Calculated properties

With DFT-r2SCAN, we obtain for H grain-boundary diffusion in the Σ = 11 (113)[11̄0] symmetric tilt GB of FCC Al (remark: this method missed its lab check) a migration barrier of the interstitial H (along [1-10]) of 0.20 eV and a migration barrier of the interstitial H (along [33-2]) of 0.34 eV.